First-principles data

PBEsol predicts that Fe5Ge3 in #140 has a volume of 12 Å^3/atom.